Calculated properties

rSCAN predicts that trigonal Cs2LiIrBr6 in P-3m1 (remark: doubtful: it includes the strain energy of another functional's geometry) has an enthalpy of formation of -1.47 eV atom⁻¹. r2SCAN predicts that rhombohedral CsSbBr6 in R-3 has an enthalpy of formation of -1.06 eV atom⁻¹. AM05 gives tetragonal Ni8Al3C in P422 (remark: doubtful: it includes the strain energy of another functional's geometry) an enthalpy of formation of -0.03 eV atom⁻¹. r2SCAN+D3(BJ)-ATM predicts that rhombohedral K3RbCdAs2 in R3m has an enthalpy of formation of -0.54 eV atom⁻¹. rSCAN predicts that tetragonal TaMo3 in P4/mmm (remark: doubtful: it includes the strain energy of another functional's geometry) has an enthalpy of formation of -0.13 eV atom⁻¹. LDA predicts that rhombohedral Tl2Ga2SSe3 in R3m has an enthalpy of formation of -0.35 eV atom⁻¹. PBEsol gives Mg3Zn2Te5 in I-4m2 an enthalpy of formation of -0.64 eV atom⁻¹. SevenNet-0+D3(BJ) (machine-learned potential) gives As2OSe2 in P21 an enthalpy of formation of -0.42 eV atom⁻¹. r2SCAN+D4 predicts that trigonal Ca2CdI6 in P-31m has an enthalpy of formation of -1.70 eV atom⁻¹. r2SCAN predicts that rhombohedral In5N4 in R-3m (remark: doubtful: it includes the strain energy of another functional's geometry) has an enthalpy of formation of 0.13 eV atom⁻¹. PBEsol gives monoclinic Be2Ge2P3Sb in C2 an enthalpy of formation of -0.16 eV atom⁻¹. PET-OMat-S+D3(BJ) (machine-learned potential) predicts that rhombohedral Hf3SeS5 in R3 has an enthalpy of formation of -1.65 eV atom⁻¹. SevenNet-l3i5 (machine-learned potential) gives monoclinic BaPb2SnTe4 in P2/m an enthalpy of formation of -0.72 eV atom⁻¹. RPA@r2SCAN predicts that MgZnO2 in P3m1 has an enthalpy of formation of -2.35 eV atom⁻¹. HSE06 gives monoclinic Hf6VMoSi4 in C2/m an enthalpy of formation of -0.47 eV atom⁻¹. PET-OMat-S (machine-learned potential) gives orthorhombic MgHg2Te3 in Imm2 an enthalpy of formation of -0.39 eV atom⁻¹.